{"formula": "cubic Al3GaSb4", "sg": "#215", "case": "neutral missing aluminum atom (v(Al)), supercell size: 32 atoms, reference: pure elements", "xc": "SevenNet-l3i5 (machine-learned potential)", "formation energy [eV]": 1.18}
{"formula": "trigonal GaAl2As2Sb (11-20)", "sg": "#156", "case": "t_film = 8.3 Å", "xc": "HSE06 hybrid DFT", "calculated smallest direct gap [eV]": 1.849}
{"formula": "monoclinic SnGeSiN4", "sg": "#6", "case": "neutral antisite germanium on the silicon sublattice (Ge(Si)) (site 1 of 2), supercell size: 28 atoms, reference: pure elements", "xc": "DFT-LDA", "remark": "doubtful: it includes the strain energy of another functional's geometry", "formation energy [eV]": 2.30}
{"formula": "hexagonal ZrMoN2 (11-20)", "sg": "#187", "case": "t_film = 4.5 Å", "xc": "r2SCAN meta-GGA", "surface energy [J/m²]": 1.75}
{"formula": "rhombohedral Li4Cu2AgAl (11-20)", "sg": "#166", "case": "t_film = 8.5 Å", "xc": "DFT (PBEsol)", "mean distance to the nearest neighbour [Å]": 2.550, "distance between the film's outermost nuclei [Å]": 8.134, "shortest distance between two atoms [Å]": 2.452}
{"formula": "CaF2-type CoSi2", "xc": "WC", "density of states within about 0.4 eV of the Fermi level [states/eV per atom]": 0.366}
{"formula": "orthorhombic AlB3P2Sb2", "sg": "#35", "case": "silicon-on-phosphorus substitution (Si(P)), substituted fraction x = 1/8", "xc": "r2SCAN meta-GGA", "density of states within about 0.4 eV of the Fermi level [states/eV per atom]": 0.114}
{"formula": "cotunnite-type SrH2", "sg": "Pnma", "case": "(001) surface, 7.2 Å film", "xc": "optB88-vdW", "electron affinity [eV]": 1.63}
{"formula": "tetragonal Y2PtZn (110)", "sg": "#123", "case": "t_film = 5.0 Å", "xc": "DFT (PBE)", "density of states within about 0.2 eV of the Fermi level [states/eV per atom]": 0.951}
{"formula": "monoclinic SrHfNb2O8", "sg": "#8", "xc": "SevenNet-0+D3(BJ) (machine-learned potential)", "formation energy [eV per atom]": -2.91}
{"formula": "hexagonal Cr2SbTe (11-20)", "sg": "#187", "case": "t_film = 4.0 Å", "xc": "MACE-MPA-0 (machine-learned potential)", "surface energy [J/m²]": 0.46}
{"formula": "trigonal SnSi3C4 (11-20)", "sg": "#156", "case": "t_film = 4.8 Å", "xc": "DFT (PBEsol)", "mean distance to the nearest neighbour [Å]": 1.856, "distance between the film's outermost nuclei [Å]": 3.794, "shortest distance between two atoms [Å]": 1.768}